First-principles data

| Formula | Symmetry | Method | Result |
|---|---|---|---|
| Hf2Co2Al | Immm, no. 71 | DFT-r2SCAN | maximum ρλ over the transport axes 32.9 ×10⁻¹⁶ Ω m² |
| Zr3Ir | I-42m, no. 121 | DFT-r2SCAN | maximum ρλ over the transport axes 26.0 ×10⁻¹⁶ Ω m²; transport spin polarization -3 % |
| Ti3CAsN | P-3m1, no. 164 | DFT-r2SCAN | maximum ρλ over the transport axes 33.2 ×10⁻¹⁶ Ω m² |
| Mn2Pd8Pt | C2/m, no. 12 | DFT-r2SCAN | maximum ρλ over the transport axes 16.0 ×10⁻¹⁶ Ω m² |
| CuGa2S4 | P-42m, no. 111 | DFT-r2SCAN | maximum ρλ over the transport axes 156 ×10⁻¹⁶ Ω m² |
| In4Sn5 | C2/m, no. 12 | DFT-r2SCAN | maximum ρλ over the transport axes 17.8 ×10⁻¹⁶ Ω m² |
| La5Ni2Au | I4/mcm, no. 140 | DFT-r2SCAN | maximum ρλ over the transport axes 25.6 ×10⁻¹⁶ Ω m²; transport spin polarization 3 % |
| ScRu2Al2 | P4/mbm, no. 127 | DFT-r2SCAN | maximum ρλ over the transport axes 20.1 ×10⁻¹⁶ Ω m² |
| Co2RhIr | I-4m2, no. 119 | DFT-r2SCAN | maximum ρλ over the transport axes 7.54 ×10⁻¹⁶ Ω m²; transport spin polarization -22 % |
| Y2Ir3AuGe4 | P-4m2, no. 115 | DFT-r2SCAN | maximum ρλ over the transport axes 59.2 ×10⁻¹⁶ Ω m² |
| MgCu14Si | Amm2, no. 38 | DFT-r2SCAN | maximum ρλ over the transport axes 12.0 ×10⁻¹⁶ Ω m² |
| Mg2Ni | I4/mcm, no. 140 | DFT-r2SCAN | maximum ρλ over the transport axes 27.1 ×10⁻¹⁶ Ω m² |